{"compound": "GaAl7N8", "space_group": "Cm", "system": "tungsten at the aluminum position (W_Al), an ordered alloy, on the 4b site with 4 N neighbours at a mean 1.89 Å", "method": "r2SCAN", "Bader charge on W for defect charge state q = +3 [e]": 2.57, "Bader charge on W for defect charge state q = +2 [e]": 2.28, "Bader charge on W for defect charge state q = +1 [e]": 1.95}
{"compound": "amorphous InGaZnO4 (a-InGaZnO4)", "system": "O atom (bonded to 1 Ga and 3 Zn; 3.55 Å from the defect) at an O vacancy (charge +2; the missing O was bonded to 1 In, 1 Ga and 2 Zn; nearest metals Ga at 2.0 Å, Zn at 2.1 Å, Zn at 2.2 Å, In at 2.4 Å and Ga at 3.5 Å)", "method": "r2SCAN", "remark": "not checked against measurements; a learned potential made the glass; without the cell's charged background, about 0.2 eV higher per unit of positive charge; with the core hole its sign may differ", "initial-state chemical shift of the O 1s binding energy from its mean in the defect-free film [eV]": 0.11, "initial-state O 1s core-level shift (CLS) from the same atom's binding energy in the pristine structure [eV]": 0.13}
{"compound": "SiH2F* → SiH2* + F* on Ru(0001)", "method": "RPBE//rev-vdW-DF2", "remark": "not checked against measurements", "reaction energy with each species adsorbed separately [eV]": 1.19}
{"compound": "TiBr4* + AlH3* → AlH3Br* + TiBr3* step on the (110) surface of Al3Ti with Al termination", "method": "harmonic transition-state theory on RPBE//rev-vdW-DF2", "remark": "the program warned about an electronic state", "log10 of the forward rate constant in site⁻¹ s⁻¹ at 200 °C and unit coverages": 6.8, "log10 of the forward rate constant in site⁻¹ s⁻¹ at 300 °C and unit coverages": 7.7, "log10 of the forward rate constant in site⁻¹ s⁻¹ at 400 °C and unit coverages": 8.4, "log10 k_b (s⁻¹ per site, unit coverages) at 300 °C": 6.9}
{"compound": "loss of one Cl atom from adsorbed Ta(CH3)3Cl to the surface, forming Ta(CH3)3* and Cl*, on Al-terminated Al3Ta(110)", "method": "rev-vdW-DF2", "TS Ta···Cl distance (bond cleavage) [Å]": 3.53, "imaginary frequency of the transition state (magnitude, rigid slab) [1/cm]": 57, "Q_ads^TS (Bader, net) [e]": -1.83, "zero-point energy correction to the forward activation energy [eV]": -0.03}
{"compound": "gas-phase dissociative electron attachment e⁻ + BH(OMe)2 → BH(OMe) + OCH3⁻", "method": "CCSD(T)//ωB97X-D3(BJ)", "remark": "not checked against measurements", "minimum energy thermochemically required for the reaction at 0 K [eV]": 4.31}
{"compound": "first transition state in the aqueous oxidation of the Si-Si bond of Si(OH)3-SiH3 (a cluster model of silicon) by HO2⁻", "system": "4 further explicit waters, etchant at 1 mol/L, multistep oxidation; at this point: Si-O forms", "method": "B3LYP-D4/C-PCM", "length of the Si–Si bond to the leaving group [Å]": 2.327, "magnitude of the imaginary vibrational frequency [1/cm]": 55, "Si-O distance (forming bond) [Å]": 2.489, "angle between the incoming and leaving groups at the reaction center [°]": 71}
{"compound": "non-crystalline In–Ga–Zn oxide with [In]:[Ga]:[Zn] = 4:2:3", "system": "O atom (bonded to 2 In, 1 Ga and 1 Zn; 3.15 Å from the defect) at interstitial H (charge -1; as a hydroxyl; nearest metals In at 2.6 Å, In at 2.7 Å, In at 3.0 Å, Zn at 3.0 Å and In at 3.2 Å)", "method": "r2SCAN", "remark": "not checked against measurements; a learned potential made the glass; metals trap two of the electrons, and in HSE06 such forms are almost never as stable as charge +1; without the cell's charged background, about 0.2 eV higher per unit of positive charge; with the core hole its sign may differ", "initial-state chemical shift of the O 1s binding energy from its mean in the defect-free film [eV]": 0.04, "initial-state O 1s core-level shift (CLS) from the same atom's binding energy in the pristine structure [eV]": 0.16}
{"compound": "monoclinic hafnium(IV) oxide", "space_group": "P2_1/c", "system": "copper at the hafnium position (Cu_Hf), charge -2, spin 1/2, about C1 symmetry, nucleus: O with 1 Cu at 1.96 Å and 3 Hf at 2.12 to 2.23 Å, 1.96 Å from the atom with the most spin", "method": "PBEsol on HSE06 geometries", "¹⁷O hyperfine coupling (A_xx + A_yy + A_zz)/3 [MHz]": -32.6, "axial component of the ¹⁷O hyperfine tensor, (A∥ − A_iso)/2 [MHz]": -11.2, "¹⁷O C_Q [MHz]": -1.78, "net unpaired spin inside the atomic Voronoi polyhedron [electrons]": 0.066}
{"compound": "bare Mo(110)", "system": "reaction Ru(EtCp)2 → C14H17Ru* + H* (by C-H scission; Ru(EtCp)2 = bis(ethylcyclopentadienyl)ruthenium) at a full inhibitor layer of aniline (bound by aniline → C6H6N* + ½ H2; 2.6 per nm²), less one molecule per cell,, 1.54 nm² cell, gas at 10 Pa", "method": "transition-state theory on rev-vdW-DF2//r2SCAN+rVV10", "remark": "not checked against measurements; with estimated vibrations", "k_B T² d ln k/dT for the reaction from the adsorbed state at 250 °C [eV]": 0.12, "lg(k/s⁻¹) for the reaction starting from the adsorbed state, 250 °C": 11.9, "log10(k_rev/s⁻¹) at 250 °C": 3.0, "log10 of the fraction of impinging molecules that react at 250 °C": 0.0}
{"compound": "polar orthorhombic (Pca21) Hf0.5Zr0.5O2 with Sb on 12.5% of the cation sites and compensating vacancies on 3.12% of the O sites", "system": "stress-free, one quasi-random Hf14Zr14Sb4O62 cell", "method": "r2SCAN+rVV10", "mean net Bader charge of Sb [e]": 2.01, "mean net Bader charge of Hf [e]": 2.73, "mean net Bader charge of Zr [e]": 2.68, "mean net Bader charge of O [e]": -1.35}
{"compound": "elementary step CH* → C* + H* on IrAl(110) (Al/Ir-terminated)", "method": "RPBE//rev-vdW-DF2", "remark": "the surface itself rearranges", "barrier height from the adsorbed reactant to the transition state [eV]": 1.56}
{"compound": "reaction Mo(NH3)(Cp)* → Mo(NH3)* + (Cp)* on Mo/N-terminated β-Mo2N(001)", "method": "rev-vdW-DF2", "remark": "DFT didn't follow the whole path", "TS Mo···C distance (bond cleavage) [Å]": 3.54, "imaginary frequency of the transition state (magnitude, rigid slab) [1/cm]": 10, "Q_ads^TS (Bader, net) [e]": -0.55, "zero-point energy correction to the forward activation energy [eV]": -0.10}
{"compound": "β-Si3N4(0001) with 6.0 F and 6.0 NH per nm²", "system": "reaction Si* + F* + HCOOH(g) → Si(HCOO)* + HF(g) at a top Si atom (originally bonded to 3 N and 1 F), 1.50 nm² cell", "method": "rev-vdW-DF2//r2SCAN+rVV10", "remark": "not checked against measurements", "ΔE of ligand uptake [eV]": 0.64}
{"compound": "3C-carborundum", "space_group": "F-43m", "system": "niobium at the carbon position (Nb_C), charge +1, Nb relaxed off the site, no free-carrier scattering, 1e20 defects/cm³", "method": "r2SCAN + T-matrix and Boltzmann transport", "remark": "this method missed its lab check on dopants that give free carriers; the defect's scattering is probably a little low; may not be converged in the phonon mesh", "lattice thermal conductivity κ_L at 300 K including only the force-constant perturbation of the defect [W/mK]": 224}
{"compound": "gold", "space_group": "Fm-3m", "system": "substitutional tin atom (Sn_Au)", "method": "PBEsol + defect scattering theory", "dilute-limit defect resistivity per at.% [μΩ cm per at.%]": 3.24}